Calculated properties

GAM run on nickel monosilicide (NiSi) (space group Pmmn, No. 59), Sb_{Si}, 1 in every 16 substituted (remark: doubtful: it relaxed to a cell whose proportions differ from the given one's by over 8%) finished: substitution energy = 3.92 eV
PET-OMAD-S (machine-learned potential) run on ordered Hg₀.₂₅Zn₀.₇₅Te (space group Pmn2₁, No. 31), Bi_{Hg}, 1 in every 4 substituted finished: substitution energy = 0.93 eV
HSE06 run on MgSc₂Ru₄Al (space group P4/mmm, No. 123), Ge_{Al}, 1 in every 4 substituted finished: substitution energy = -0.03 eV
BEEF-vdW run on Ti2Ta2Ru3Cu (space group R3m), Pt substituting for Cu, 1 in 4 (remark: doubtful: it includes the strain energy of another functional's geometry) finished: substitution energy = -0.95 eV
HSE06 run on AuIn2 (space group Fm-3m), Bi substituting for In, 1 in 16 (remark: doubtful: it includes the strain energy of another functional's geometry) finished: substitution energy = 0.55 eV
HSE06 run on silver aluminum sulfide (AgAlS₂) (space group P3m1, No. 156), Fe_{Ag}, 1 in every 9 substituted finished: substitution energy = 0.55 eV
PBEsol run on B11 TiAu, Ge_{Ti}, 1 in every 16 substituted finished: substitution energy = 0.73 eV
r²SCAN run on CaF2-type platinum dialuminide, Sb_{Pt}, 1 in every 16 substituted finished: substitution energy = 2.50 eV